Calculated properties

Formula	Space group	Case	Functional	Remark	Mass enhancement of the quasiparticles
LaNiO<sub>2</sub>	P4/mmm	-3% equibiaxial strain in (100)	PBEsol+DMFT	doubtful: the differences between the cells may be largely numerical noise or rounding	9.049